Calculated properties

spinel Y2CdSe4 [Fd-3m] was studied in DFT (PBE), where its formation energy equals -1.53 eV per atom. monoclinic AlGaScY₂N₅ [Cm] (uniaxial [100] strain of -1.5%) was studied in DFT (PBEsol), where its lattice constant a equals 10.25 Å, its lattice constant b equals 3.193 Å, its lattice constant c equals 7.957 Å, its density equals 5.560 g/cm³, its mean distance to the nearest neighbour equals 2.105 Å and its shortest distance from Ga to its first shell of neighbours equals 1.972 Å.